{"formula": "the L12 Al3Sc(111) / 4 atomic planes of rock-salt TiN(001) / L12 Al3Sc(111) junction", "case": "listed from the bottom up, matched at 3:10:3 surface cells, strained by up to 2.3%, close-packed rows parallel, the two leads aligned", "xc": "r²SCAN", "remark": "an idealized interface", "sum of net atomic Bader charges in the bottom Al3Sc per unit area [e/nm²]": 1.0, "net sheet charge density of the TiN (Bader partitioning) [e/nm²]": -2.0, "net charge per unit area of the upper Al3Sc from Bader analysis [e/nm²]": 1.0}